DFT results

Q: What does r²SCAN on HSE06 geometries give for substitutional Ni on the Hf site in m-hafnia (charge 0, spin 1, about C1 symmetry, nucleus: O with 3 Hf at 2.04 to 2.18 Å, 4.02 Å from the atom with the most spin) (remark: the ground state is unsure)?
A: The e²qQ/h for ¹⁷O is 1.21 MHz and the atomic spin population (Voronoi partitioning) is 0.058 electrons.

Q: What does LDA give for the polar Pca2₁ phase of ZrO2 with 18.8 cat.% Bi and compensating vacancies on 4.69% of O sites (0 GPa, Zr26Bi6O61 quasirandom supercell, single configuration, single domain, 1-axis on the long axis, 3-axis on the polarization vector as defined from cubic fluorite) (remark: not checked against measurements; a more distorted form of the stress-free polar phase is lower; uncertain, as one strain is very soft)?
A: The piezoelectric strain coefficient d33 is -1.6 pm/V, the piezoelectric strain coefficient d31 is -2.5 pm/V, the piezoelectric strain coefficient d32 is -5.6 pm/V, the piezoelectric strain coefficient d15 is -7.5 pm/V and the piezoelectric strain coefficient d24 is 8.9 pm/V.

Task: estimate the transition-state theory on rev-vdW-DF2//r²SCAN+rVV10 result for the reaction O-H* + MoO2Cl2 → O-MoO2Cl* + HCl on O-terminated TiN(111) with 1 ML O on the sites of the next N layer and H on 1/3 of the O atoms (0.93 nm² periodic slab, gas held at 10 Pa) (remark: this method missed its lab check on sticking probabilities; crowded by its periodic images; the adsorbed molecule is an ion; the path was followed in a higher electronic state).
Answer: log10 of the net rate per site in s⁻¹ at 150 °C, ignoring competing reactions 1.9, log10 of the net rate per site in s⁻¹ at 250 °C, ignoring competing reactions 1.4, log10 of the net rate per site in s⁻¹ at 350 °C, ignoring competing reactions 1.1 and log10 of the net rate per site in s⁻¹ at 450 °C, ignoring competing reactions 0.8

Task: estimate the r²SCAN-D4//ωB97X-D3(BJ) result for the gas-phase dissociative electron attachment e⁻ + GeHMe2Cl → GeHMe2 + Cl⁻ (remark: not checked against measurements).
Answer: 0 K thermochemical threshold energy 0.76 eV

Task: estimate the PBE0-D3(BJ)//ωB97X-D3(BJ) result for the gas-phase dissociative electron attachment e⁻ + MoBr2(CO) → MoBr(CO) + Br⁻ (remark: not checked against measurements).
Answer: 0 K thermochemical threshold energy -0.27 eV

Task: estimate the r²SCAN+rVV10 result for the short-circuited Mo(110)/Pca2_1-HfO2(001)/Mo(110) heterostructure (ferroelectric thickness 4 cation layers, mismatch strain applied to the bcc Mo metal, abrupt junctions, one domain, P referred to centrosymmetric cubic fluorite) (remark: not checked against measurements).
Answer: lower principal misfit strain in the electrode fitted to the film (+ tensile, − compressive) 0.3 % and maximum principal strain of the electrode matched to the film (tensile positive) 2.1 %

Task: estimate the DD-r²SCAN result for Si on In's site next to a vacancy of O in bixbyite In2O3 (space group Ia-3) (in its lowest form at each charge) (remark: not checked against measurements).
Answer: minimum principal component of the elastic dipole tensor, charge state +3, Fermi level at the valence band maximum (positive for expansion) -12.5 eV, median eigenvalue of P_ij for q = +3 and E_F = E_v (positive = lattice expansion) -2.4 eV and maximum eigenvalue of the elastic dipole tensor P_ij for q = +3 and E_F = E_VBM (positive = expansive) 2.5 eV

Task: estimate the PBEsol on HSE06 geometries result for interstitial H next to interstitial H in α-quartz SiO2 (space group P3221) (charge -1, spin 1/2, about C2 symmetry, nucleus: O with 2 Si at 1.60 to 1.61 Å, 2.4 Å from the atom with the most spin, mean of 2 alike) (remark: this charge is never the stable one).
Answer: ¹⁷O Fermi contact term -11.7 MHz, ¹⁷O anisotropic hfi parameter (A∥ − a)/2 -1.49 MHz, e²qQ/h for ¹⁷O -5.29 MHz and atomic spin population (Voronoi partitioning) 0.010 electrons

Q: What does r²SCAN+rVV10 give for perovskite (SrTiO3)_8 containing 2 substitutional Ba at Sr positions (single stress-free SQS cell, Cm) (remark: not checked against measurements)?
A: The effective number of nearest neighbors around Sr is 11.9, the maximum Sr displacement from the ideal position is 0.08 Å, the mean distance between titanium and its coordinating neighbours is 1.952 Å, the minimum bond length around Ti is 1.878 Å, the effective number of nearest neighbors around Ti is 5.8 and the maximum Ti displacement from the ideal position is 0.12 Å.

Q: What does r²SCAN + transition-state theory with a kT/h prefactor give for host In-O bond close to the interface of an amorphous Al2O3 film on amorphous InGaZnO4 (3.3 Å into the amorphous InGaZnO4 from interface 2, total charge 0, reaction: In-O + H2 → In-H + H-O) (remark: one path at one site in one model; may include a change elsewhere in the stack; not checked against measurements)?
A: The log10 of the ZPE-corrected forward rate constant in s⁻¹ at 125 °C is -0.3 and the log10 of the ZPE-corrected forward rate constant in s⁻¹ at 400 °C is 5.3.

Task: estimate the PBE0-D3(BJ) on r²SCAN+rVV10 geometries result for the reaction Zr-O + H2 → Zr-H + H-O of one molecule with one Zr-O bond in non-crystalline ZrO2 (one bond chosen as representative, 2.13 Å long, coordination 6 O at the attacked Zr and 3 Zr at the leaving O, angles to the bond at that O 110° and 143°) (remark: a learned potential made the glass).
Answer: theoretical gamma-point energy gap of the simulation cell before exposure to the molecule 6.01 eV and theoretical supercell band gap at Γ with the unreacted molecule nearby 5.78 eV

Q: What does dielectric-dependent range-separated hybrid r²SCAN give for interstitial N inside the layer of free-standing monolayer WSi2N4?
A: The charge state with the lowest formation energy at midgap E_F is -1 e, the maximum stable defect charge q_max is 1 e and the most negative stable charge state is -1 e.